With HSE06, we obtain for a Mg(In)-P(In) pair in InP (charge 0, spin 1/2, about C1 symmetry, nucleus: P with 1 P at 2.27 Å and 3 In at 2.61 to 2.65 Å, 4.05 Å from the atom with the most spin) (remark: the isotropic part lacks core polarization) a principal ³¹P hyperfine value (smallest in size) of 83.2 MHz, a principal ³¹P hyperfine value (middle in size) of 87.1 MHz and a principal ³¹P hyperfine value (largest in size) of 145 MHz.